formula & system & method & remark & peak cross-section of the O K-edge absorption (1st of 2 peaks) [Mb] & peak cross-section of the O K-edge absorption (2nd of 2 peaks) [Mb] \\
\hline
a-InGaZnO4 model prepared by cooling at 270 K/ps & O atom (neighbours Ga at 1.81 Å (which has 4 O), Ga at 1.82 Å (4 O), Zn at 2.00 Å (4 O); 2.37 Å from the defect) at an O vacancy (charge +2; the missing O was bonded to 1 In, 1 Ga and 1 Zn; nearest metals Zn at 2.0 Å, In at 2.3 Å, Ga at 2.5 Å, Zn at 3.1 Å and In at 3.3 Å), smeared by 1 eV, energy axis anchored to the peak position measured for ZnO & r2SCAN with a full core hole & not checked against measurements; a learned potential made the glass & 1.40 & 0.64 \\